Simulation summary

ordered ZnS0.5Te0.5 in R3m, #160, +3% (10-10) biaxial strain by GGA-PBEsol => energy relative to the unstrained cell 12.58 meV/atom, mean in-plane stress, positive in tension 3.084 GPa
MgZn3Se2Te2 in P3m1, -1.2% biaxial strain in the (0001) plane by DFT-LDA => energy relative to the unstrained cell 2.986 meV/atom, mean in-plane stress, positive in tension -1.324 GPa
SiSSe in Ima2, #46, +2% (010) biaxial strain by SCAN+rVV10 (remark: doubtful: it relaxed to a cell whose proportions differ from the given one's by over 8%) => energy relative to the unstrained cell 3.314 meV/atom, mean in-plane stress, positive in tension 1.053 GPa
Mg3VO4 in P2/c, -3.6% biaxial strain in the (100) plane, other dimensions held by PET-OMat-S (machine-learned potential) => energy relative to the unstrained cell 32.84 meV/atom, mean in-plane stress, positive in tension -15.68 GPa
chalcopyrite zinc silicon nitride, -1.2% (001) biaxial strain by BEEF-vdW => energy relative to the unstrained cell 2.684 meV/atom, mean in-plane stress, positive in tension -3.347 GPa
Ag (silver) in Fm-3m, #225, uniaxially strained by +0.8% along [111] by CHGNet 0.3.0 (machine-learned potential) => energy relative to the unstrained cell 0.267 meV/atom, uniaxial stress, positive in tension 0.590 GPa
Y2Ge2O7 (yttrium pyrogermanate) in C2/m, #12, (001)-plane biaxial strain: +2%, cell clamped out of plane by GGA-PBEsol => energy relative to the unstrained cell 9.424 meV/atom, mean in-plane stress, positive in tension 5.544 GPa
Al3B3As4Sb2 in P3m1, #156, +1.5% (0001) biaxial strain by r²SCAN => energy relative to the unstrained cell 4.915 meV/atom, mean in-plane stress, positive in tension 2.553 GPa
BaHfP2O8 in C2/m, +1.5% uniaxial strain along [001], other dimensions held by GGA-PBEsol => energy relative to the unstrained cell 1.132 meV/atom, uniaxial stress, positive in tension 1.608 GPa
zinc-blende BeS in F-43m, -0.75% biaxial strain in the (110) plane by GGA-PBEsol => energy relative to the unstrained cell 1.281 meV/atom, mean in-plane stress, positive in tension -1.687 GPa
MgAl2O4 spinel in Fd-3m, +0.8% uniaxial strain along [110] by GGA-PBEsol => energy relative to the unstrained cell 0.444 meV/atom, uniaxial stress, positive in tension 2.056 GPa
TaNbAs4 in Cm, -1.5% uniaxial strain along [001] by r²SCAN => energy relative to the unstrained cell 3.252 meV/atom, uniaxial stress, positive in tension -3.869 GPa
ordered Sn0.375Ge0.625 in Cm, #8, +3% (001) biaxial strain by MACE-MPA-0 (machine-learned potential) => energy relative to the unstrained cell 12.23 meV/atom, mean in-plane stress, positive in tension 2.261 GPa
corundum V2O3 in R-3c, -2% biaxial strain in the (10-10) plane by HSE (remark: doubtful) => energy relative to the unstrained cell 8.682 meV/atom, mean in-plane stress, positive in tension -6.758 GPa
LiScPtSi in F-43m, #216, -1% (001) biaxial strain by WC => energy relative to the unstrained cell 1.626 meV/atom, mean in-plane stress, positive in tension -1.727 GPa
InGaZnO4 (IGZO) in R3m, #160, uniaxially strained by -2% along [0001] by r2SCAN+D4 => energy relative to the unstrained cell 2.804 meV/atom, uniaxial stress, positive in tension -3.831 GPa